Within optB88-vdW, Co₃Nb [P6₃mc, No. 186] is found to have a site-resolved spin magnetic moment of Nb of 0.21 Bohr magnetons and a site-resolved spin magnetic moment of Co of 1.36 Bohr magnetons.

Within optB86b-vdW, C15 NbCr2 [Fd-3m] is found to have a site-resolved spin magnetic moment of Nb of 0.00 Bohr magnetons and a site-resolved spin magnetic moment of Cr of 0.00 Bohr magnetons.

Nb3Au [Pm-3n] was studied in HSEsol, where its site-resolved spin magnetic moment of Nb equals 0.25 Bohr magnetons.

niobium iron antimonide half-Heusler was studied in optB88-vdW, where its site-resolved spin magnetic moment of Nb equals 0.00 Bohr magnetons and its site-resolved spin magnetic moment of Fe equals 0.00 Bohr magnetons.

lacunar spinel GaNb₄S₈ was studied in HSEsol, where its site-resolved spin magnetic moment of Nb equals 0.00 Bohr magnetons.

A15 Nb3Al [Pm-3n] was studied in rVV10, where its site-resolved spin magnetic moment of Nb equals 0.00 Bohr magnetons.

cubic Laves phase Co₂Nb was studied in PBE+D3, where its site-resolved spin magnetic moment of Nb equals 0.00 Bohr magnetons and its site-resolved spin magnetic moment of Co equals 0.00 Bohr magnetons.